First-principles data

Pd9Hf2La in #123, gold at the palladium position (site 1 of 4), 1 in 18 | PET-OMAD-S (machine-learned potential) | substitution energy E_sub: 0.57 eV
Zr3Si3N8 in #146, germanium at the nitrogen position (next to 3 Zr), 1 in 16 | PBEsol | substitution energy E_sub: 6.36 eV
In3Ti5 in #193, lead at the indium position, 1 in 12 | r2SCAN | substitution energy E_sub: -0.13 eV
B7P2As3Sb2 in #160, germanium at the phosphorus position (site 1 of 2), 1 in 6 | r²SCAN-L (remark: doubtful: it includes the strain energy of another functional's geometry) | substitution energy E_sub: 1.27 eV
YGa2Sb in P4/mmm, Bi substituting for Sb, 1 in 8 | PET-OMAD-S (machine-learned potential) | substitution energy E_sub: 0.31 eV
InYGeS4 in #4, scandium at the yttrium position, 1 in 4 | HSE06 | substitution energy E_sub: 0.90 eV
Cu2ZnSnS4 in I-42m, Na substituting for Zn, 1 in 4 | PET-OMAD-S (machine-learned potential) | substitution energy E_sub: 0.15 eV
TaHfC2 in #166, niobium at the tantalum position, 1 in 7 | PET-OMat-S (machine-learned potential) | substitution energy E_sub: 0.31 eV
Pd6MnCr in #123, iron at the chromium position, 1 in 4 | PET-OMat-S (machine-learned potential) | substitution energy E_sub: -0.04 eV
Mn3ZnC in Pm-3m, Cd substituting for Zn, 1 in 7 | MACE-MPA-0 (machine-learned potential) | substitution energy E_sub: 0.70 eV
GaTi6Si in #187, arsenic at the silicon position, 1 in 6 | PBEsol | substitution energy E_sub: -0.07 eV
CrCuAl in P4/nmm, Cd substituting for Al, 1 in 8 | r²SCAN+SOC | substitution energy E_sub: 1.63 eV
NbTaTi2C4 in #99, scandium at the titanium position (site 1 of 2), 1 in 8 | r²SCAN-L (remark: doubtful: it includes the strain energy of another functional's geometry) | substitution energy E_sub: 0.40 eV
Cu2MgSiS4 in #31, molybdenum at the silicon position, 1 in 4 | vdW-DF-cx (remark: doubtful: it includes the strain energy of another functional's geometry) | substitution energy E_sub: 1.73 eV
WSi5C6 in #3, phosphorus at the carbon position (next to 3 Si and 1 W), 1 in 12 | BEEF-vdW (remark: doubtful: it includes the strain energy of another functional's geometry) | substitution energy E_sub: 0.89 eV
SnPb3SSe3 in #25, phosphorus at the selenium position (site 2 of 3), 1 in 12 | HSE06 (remark: doubtful: it includes the strain energy of another functional's geometry) | substitution energy E_sub: 1.78 eV
In2AuPt2La3Mg in #38, germanium at the indium position, 1 in 8 | HSE06 | substitution energy E_sub: 0.15 eV
CuPdPtCo in #99, iron at the cobalt position, 1 in 8 | MACE-MPA-0 (machine-learned potential) | substitution energy E_sub: -0.42 eV
natisite-type TiNa2GeO5, indium at the germanium position, 1 in 4 | BEEF-vdW (remark: doubtful: it includes the strain energy of another functional's geometry) | substitution energy E_sub: 3.18 eV
ZrP2S6 in #84, carbon at the phosphorus position, 1 in 8 | PBEsol | substitution energy E_sub: 2.49 eV
TlSe-type GaInTe2, copper at the gallium position, 1 in 8 | MS0 (remark: doubtful: it includes the strain energy of another functional's geometry) | substitution energy E_sub: 1.15 eV
Rh2Ga2Ge in P-3m1, Pb substituting for Ga, 1 in 12 | HSE06 | substitution energy E_sub: 1.06 eV
CuCo2Nb in #225, silver at the copper position, 1 in 8 | PET-OMat-S (machine-learned potential) | substitution energy E_sub: 0.91 eV
fluorite-type In2Pt, sodium at the indium position, 1 in 16 | r2SCAN (remark: doubtful) | substitution energy E_sub: 0.49 eV
tetragonal SrTiO3 in I4/mcm, Cd substituting for Ti, 1 in 8 | PBEsol (remark: doubtful: the cell isn't fully relaxed) | substitution energy E_sub: 10.23 eV
Ta2O5 in #65, magnesium at the tantalum position, 1 in 8 | HSE06 (remark: doubtful: it includes the strain energy of another functional's geometry) | substitution energy E_sub: 8.90 eV
AlHg2AgTe4 in #121, zinc at the mercury position, 1 in 8 | PBEsol | substitution energy E_sub: -0.47 eV
Rh2Mg in #227, indium at the magnesium position, 1 in 8 | PET-OMat-S (machine-learned potential) | substitution energy E_sub: 0.48 eV
CdAg2SiS3Se in #8, antimony at the selenium position, 1 in 4 | r2SCAN | substitution energy E_sub: 1.83 eV
SrAg6Zn6 in C2/m, Al substituting for Zn (site 1 of 2), 1 in 12 | HSE06 | substitution energy E_sub: -0.05 eV
Ca2Rh4GaSn3 in C222, Pb substituting for Sn (4-fold site), 1 in 9 | r2SCAN | substitution energy E_sub: 0.86 eV
Nb3B4 in C2/m, Hf substituting for Nb (7-fold site), 1 in 15 | HSE06 | substitution energy E_sub: -0.01 eV